Simulation summary

Task: estimate the r2SCAN result for a (010)-oriented surface of monoclinic Au3 Mg1 Zn4 (space group C2/m, #12) (9.1 Å film).
Answer: electronic density of states near the Fermi level (within about 0.2 eV) 0.268 states/eV per atom

Task: estimate the PBEsol result for a (11-20)-oriented surface of trigonal Mg1 Ni2 Si2 Y1 (space group P-3m1, #164) (4.0 Å film).
Answer: electronic density of states near the Fermi level (within about 0.2 eV) 0.785 states/eV per atom

Q: What does r2SCAN give for a (001)-oriented surface of monoclinic Ni2 Pd1 Sn4 (space group C2/m, #12) (10.1 Å film)?
A: The electronic density of states near the Fermi level (within about 0.2 eV) is 0.546 states/eV per atom.

Task: estimate the PBEsol result for a (0001)-oriented surface of rhombohedral Al (space group R-3m, #166) (14.0 Å film) (remark: doubtful).
Answer: electronic density of states near the Fermi level (within about 0.2 eV) 0.433 states/eV per atom

Q: What does r2SCAN give for the (010) surface of Y3Si (space group Pnma) (9.0 Å film)?
A: The electronic density of states near the Fermi level (within about 0.2 eV) is 1.089 states/eV per atom.

Q: What does HSE06 give for a (010) film of ScTiGe4 (about 9 Å thick (on the ordered crystal's own axes), with Lu for the outermost Sc)?
A: The electronic density of states near the Fermi level (within about 0.2 eV) is 0.422 states/eV per atom.

Q: What does PBEsol give for a (110)-oriented surface of tetragonal Al1 Fe2 Si1 (space group P4/mmm, #123) (15.7 Å film)?
A: The electronic density of states near the Fermi level (within about 0.2 eV) is 0.838 states/eV per atom, the spin polarization around the Fermi energy is -38.14 % and the maximum site-projected spin moment is 1.425 μ_B.

Task: estimate the PBEsol result for a (001)-oriented surface of orthorhombic Ni3 V2 (space group Cmcm, #63) (6.1 Å film).
Answer: electronic density of states near the Fermi level (within about 0.2 eV) 1.336 states/eV per atom, spin polarization around the Fermi energy 3.13 % and maximum site-projected spin moment 0.474 μ_B

Q: What does r2SCAN give for a (101)-oriented surface of tetragonal Mg2 Pt3 Ta1 (space group P4/mmm, #123) (11.1 Å film)?
A: The electronic density of states near the Fermi level (within about 0.2 eV) is 0.423 states/eV per atom.

Q: What does HSE06 give for rhombohedral Hf2 P1 Se1 (space group R3m, #160)?
A: The electronic density of states near the Fermi level (within about 0.2 eV) is 0.481 states/eV per atom and the mean carrier speed at the Fermi energy is 5.730 10⁵ m/s.

Q: What does r²SCAN+D3(BJ)-ATM give for a sheet of Nb3Br8 (space group P-3m1) (2 layers)?
A: The electronic density of states near the Fermi level (within about 0.2 eV) is 0.492 states/eV per atom.

Task: estimate the PBEsol result for the (100) surface of SrIrGe3 (space group I4mm) (11.1 Å film).
Answer: electronic density of states near the Fermi level (within about 0.2 eV) 0.417 states/eV per atom

Task: estimate the r2SCAN result for a (110)-oriented surface of tetragonal Gd1 Pt1 Si1 (space group I41md, #109) (4.3 Å film).
Answer: electronic density of states near the Fermi level (within about 0.2 eV) 0.651 states/eV per atom, spin polarization around the Fermi energy 41.44 % and maximum site-projected spin moment 6.918 μ_B

Q: What does PBEsol give for the (100) surface of U2W (space group I4/mmm) (6.8 Å film)?
A: The electronic density of states near the Fermi level (within about 0.2 eV) is 2.326 states/eV per atom.

Q: What does LDA give for a (110)-oriented surface of monoclinic Fe1 Ni3 P2 (space group C2/c, #15) (13.5 Å film)?
A: The electronic density of states near the Fermi level (within about 0.2 eV) is 0.490 states/eV per atom.

Q: What does r2SCAN give for a (11-20)-oriented surface of trigonal Ag3 Co1 Cu2 (space group P3m1, #156) (6.8 Å film)?
A: The electronic density of states near the Fermi level (within about 0.2 eV) is 0.379 states/eV per atom and the maximum site-projected spin moment is 2.070 μ_B.

Q: What does r2SCAN give for tetragonal Cu1 Mg4 Rh3 (space group I4/mmm, #139)?
A: The electronic density of states near the Fermi level (within about 0.2 eV) is 0.324 states/eV per atom.

Q: What does PBEsol+SOC give for a (100)-oriented surface of tetragonal B2 Mn2 Y1 (space group I4/mmm, #139) (3.4 Å film)?
A: The electronic density of states near the Fermi level (within about 0.2 eV) is 0.977 states/eV per atom, the maximum site-projected spin moment is 2.621 μ_B and the magnitude of the largest atomic orbital magnetic moment is 0.011 μ_B.

Task: estimate the HSE06 result for a (110)-oriented surface of tetragonal ordered In0.6Ga0.4Te (space group I4/mmm, #139) (12.1 Å film) (remark: doubtful: the k-mesh, or the interpolation on it, may be too coarse).
Answer: electronic density of states near the Fermi level (within about 0.2 eV) 0.334 states/eV per atom

Q: What does HISS give for a slab model of the (100) surface of Ca2 Mg1 Pt2 (about 9 Å thick, with Ba for the outermost Ca) (remark: doubtful)?
A: The electronic density of states near the Fermi level (within about 0.2 eV) is 0.397 states/eV per atom.

Task: estimate the PBEsol result for MoCo3Al2 (space group P4/mmm).
Answer: electronic density of states near the Fermi level (within about 0.2 eV) 0.491 states/eV per atom, Voigt–Reuss–Hill shear modulus 136.3 GPa, Young's modulus E in the Hill approximation 339.6 GPa, elastic stiffness coefficient c11 397.6 GPa, elastic stiffness coefficient c12 119.8 GPa and elastic stiffness coefficient c13 159.7 GPa

Task: estimate the LDA result for tetragonal Se1 Ta2 (space group P4/nmm, #129).
Answer: electronic density of states near the Fermi level (within about 0.2 eV) 0.660 states/eV per atom

Task: estimate the LDA result for a (110)-oriented surface of tetragonal Au1 Nb8 (space group I4/mmm, #139) (20.5 Å film).
Answer: electronic density of states near the Fermi level (within about 0.2 eV) 1.046 states/eV per atom

Task: estimate the LDA result for a (100)-oriented surface of tetragonal Ni2 P2 Sr1 (space group I4/mmm, #139) (15.6 Å film).
Answer: electronic density of states near the Fermi level (within about 0.2 eV) 0.659 states/eV per atom

Task: estimate the LDA result for a (010)-oriented surface of orthorhombic Au5 Hf1 (space group Cmmm, #65) (18.1 Å film).
Answer: electronic density of states near the Fermi level (within about 0.2 eV) 0.497 states/eV per atom

Q: What does BEEF-vdW give for a (11-20)-oriented surface of hexagonal ordered LaNiGe0.5Si0.5 (space group P-6m2, #187) (6.1 Å film)?
A: The electronic density of states near the Fermi level (within about 0.2 eV) is 1.198 states/eV per atom.

Task: estimate the PBEsol result for a (100)-oriented surface of tetragonal Ca1 Cu1 Ru1 Si2 (space group I-4m2, #119) (11.9 Å film).
Answer: electronic density of states near the Fermi level (within about 0.2 eV) 0.518 states/eV per atom

Q: What does HSE06 give for the (10-10) surface of Ca2Cu4SiGe (space group P-3m1) (10.6 Å film) (remark: doubtful)?
A: The electronic density of states near the Fermi level (within about 0.2 eV) is 0.300 states/eV per atom.

Task: estimate the r2SCAN result for a (110)-oriented surface of monoclinic Co4 Fe1 Ni8 (space group C2/m, #12) (9.5 Å film).
Answer: electronic density of states near the Fermi level (within about 0.2 eV) 0.882 states/eV per atom, spin polarization around the Fermi energy -67.18 % and maximum site-projected spin moment 3.137 μ_B

Q: What does BLYP give for a (10-10)-oriented surface of trigonal Ba6 Cu1 Ni1 (space group P-31c, #163) (13.2 Å film)?
A: The electronic density of states near the Fermi level (within about 0.2 eV) is 0.607 states/eV per atom.

Q: What does HSE06 give for a slab model of the (110) surface of Al1 Pd1 Zr2 (about 11 Å thick, with In for the outermost Al)?
A: The electronic density of states near the Fermi level (within about 0.2 eV) is 0.467 states/eV per atom.

Task: estimate the HSE06 result for a (100)-oriented surface of tetragonal Cu2 Ni1 Rh1 (space group I-4m2, #119) (3.6 Å film).
Answer: electronic density of states near the Fermi level (within about 0.2 eV) 0.300 states/eV per atom, spin polarization around the Fermi energy -22.72 % and maximum site-projected spin moment 1.097 μ_B